Calculated properties

additional Cl atom in a-Ir₄₅Ta₅₅, average over simulation cells by r2SCAN on a learned potential's geometries (remark: a learned potential made the glass; too high, as those sites weren't relaxed in DFT) → median energy of its other sites above the most stable 2.64 eV